First-principles data

With r²SCAN, we obtain for the vacancy–boron complex (V_N–B_Al) in aluminium nitride (charge state -1, C1 symmetry) a mean B–N distance (defect B to 2 N neighbours) of 1.544 Å and a net integrated spin magnetization of 0 μB.
Calculations on 4H-SiC (P63mc) with V on 2.78% of the C sites (1.3×10²¹ cm⁻³) (periodic array of neutral dopants, site beside 4 Si (hexagonal), at the undoped r2SCAN lattice, site symmetry m, no spin-orbit coupling) with r²SCAN (remark: not checked against measurements; another form is close in energy, and other methods may prefer it) yield a mean energy of the minority-spin V d level in the conduction band relative to the VBM of 3.59 eV, a bottom of the minority-spin V d level in the conduction band above the valence band edge of 2.88 eV, a highest energy of the minority-spin V d-like states in the conduction band above the top of the valence band of 4.57 eV, a filling fraction of the minority-spin V d level resonant with the conduction band of 0.0 % and a V projection of the minority-spin V d-like band in the CB of 42 %.
With PBEsol, we obtain for O at the Σ9 (221)[11̄0] symmetric tilt boundary in body-centred cubic W (with 1.11 solute atoms per square nanometre) (remark: the same calculation in r2SCAN missed its lab check) a ΔE_seg of the lowest-energy segregation site vs. the most stable bulk W site (negative = favourable) of -3.47 eV.
Calculations on CH₃OH* → CH₃* + OH* on Al-terminated Ni₂Al₃(101̄1) with harmonic transition-state theory on optB88-vdW//rev-vdW-DF2 (remark: the same calculation in rev-vdW-DF2 missed its lab check on barriers) yield a lg(k_fwd/s⁻¹) at 200 °C of 5.7, a lg(k_fwd/s⁻¹) at 300 °C of 7.2, a lg(k_fwd/s⁻¹) at 400 °C of 8.2, a log10 of the backward rate constant in site⁻¹ s⁻¹ at 300 °C and unit coverages of -14.3 and a log10 of the reaction probability per gas-surface collision at 300 °C of -1.0.
Calculations on the first transition state in the aqueous cleavage of the Si-O bond of SiF3-OTi(OH)3 (a cluster model of a silicate of Ti) by water (helped by H3PO4) (3 further explicit waters, etchant at 1 mol/L, associative path; at this point: Si-O forms) with ωB97M-V/SMD//B3LYP-D4 yield a Wiberg bond order between the central Si and the leaving O of 0.83, an IAO charge on the central Si atom of 2.03 e, a q_IAO(leaving O) of -0.95 e and a bond order (Wiberg) of the nascent Si–O bond of 0.24.
With HSE06, we obtain for the silicon–sulfur complex (Si_B–S_N) in c-boron nitride (most stable configuration of each charge state) (remark: not checked against measurements) a relaxation volume of the defect with charge 0 of 18.8 Å^3, a lower bound over defect orientations of the formation energy change per unit tensile biaxial strain in the (001) plane, defect charge 0 of -823 meV/%, a maximum dE_f/dε over defect orientations for biaxial tensile strain in the (001) plane, charge state 0 of -576 meV/%, a lowest slope of formation energy vs. tensile strain among defect orientations, uniaxial stress along [110], charge 0 of -502 meV/% and a strain derivative of the defect formation energy for uniaxial stress along [110] (tensile strain positive), charge state 0, maximum over defect orientations of -232 meV/%.
With r2SCAN molecular dynamics, we obtain for the recoil ejection of MgF from the surface of MgO(100) after 5.7 per nm² O-to-2 F replacements on the bare surface (E_kick = 16.85 eV away from the surface along its normal, on MgF as a whole incl. bridging ligands, single run, 1 Mg-O, 3 Mg-F and 2 F-Mg anchoring bonds, Mg 0.16 Å below the topmost atom, 1.41 nm² cell, 0 K) a potential energy gain after 6.25 fs of 0.88 eV, a potential energy gain after 12.56 fs of 2.40 eV, a potential energy gain after 18.97 fs of 3.94 eV, a potential energy gain after 25.47 fs of 5.18 eV, a potential energy gain after 33.14 fs of 6.25 eV and a potential energy gain after 41.96 fs of 7.16 eV.
Calculations on the etch step (*Ge)2Ge(OH)2 + H2O(g) + H2O(g) → (*Ge)Ge(OH)3 + *GeH + H2O(g) (H2O breaking the Ge-Ge back bond, with a second H2O as the proton's relay; once the site has reacted with 1 H2O) on H/Ge(100)-(2×1) with H-Ge-Ge-H dimers (simulation box with 1.28 nm² in-plane area) with r2SCAN+rVV10 yield a Ge-O distance at the transition state (a bond that the reaction forms) of 1.85 Å, a O-H distance at the transition state (a bond that the reaction forms) of 1.03 Å, a Ge-H distance at the transition state (a bond that the reaction forms) of 1.81 Å, an O-H bond length at the saddle point, shorter of two broken bonds of 1.24 Å, an O···H distance in the TS, longer of the two bonds that break of 1.49 Å and a TS bond distance of the Ge–Ge bond cleaved in the reaction of 3.70 Å.
Calculations on the zirconium–silicon complex (Zr_Hf–Si_Hf) in ferroelectric orthorhombic hafnium(IV) oxide (charge +1, spin 1/2, about C1 symmetry, nucleus: Zr with 7 O at 2.00 to 2.71 Å, part of the defect, 2.71 Å from the atom with the most spin) with DD-PBE0 on HSE06 geometries (remark: the isotropic part is numerically unsure by about 3 MHz; the electron may be partly the host's own; the isotropic part lacks core polarization) yield an isotropic hyperfine parameter a for zirconium-91 of 2.35 MHz.
With DD-RSH-CAM, we obtain for a tungsten interstitial in antimonselite (diantimony triselenide) a shortest W–Se bond length, q = -3 of 2.57 Å and a shortest W–Se bond length, q = -4 of 2.57 Å.
Calculations on the reaction Ru(chd)(CO)₃* → Ru(cyclo[CH₂CHCHCHCHCH])(CO)₃* + H* on Ru(101̄5) precovered with 5.9 CO per nm² (1.69 nm² cell, chd: 1,3-cyclohexadiene) with r2SCAN+rVV10//rev-vdW-DF2 (remark: the same calculation in rev-vdW-DF2 missed its lab check on clean surfaces' barriers; an adsorbate's ring lies on the surface, and has nearly left its metal; an adsorbed state may be short-lived; the barrier may be far too high, as the path may not begin at the reactant's lowest pose) yield a transition-state energy relative to the separately adsorbed products of 2.73 eV.
With r2SCAN+rVV10 with PBEsol's Born charges and ε∞, we obtain for perovskite SrTiO3 with 4 Pb for Sr in 8 formula units (one quasi-random cell, stress-free, space group P42mc, pseudocubic axes a ≤ b ≤ c, single domain at 0 K and fixed strain) (remark: this method missed its lab check; the cell is polar, so this may be a frozen ferroelectric's response; omits the quantum motion that keeps real SrTiO3 non-polar) a dielectric constant along b between fields of ±1 MV/cm of 165, a field-induced polarization along b at 1 MV/cm of 14.49 μC/cm² and a stored energy density at 1 MV/cm along the b axis of 6.82 J/cm³.